compound & space group & case & functional & surface energy σ [J m⁻²] \\
\hline
Cr$_{2}$FeSe$_{4}$ & C2/m & (010) face, 5.4 Å film & r²SCAN & 0.95 \\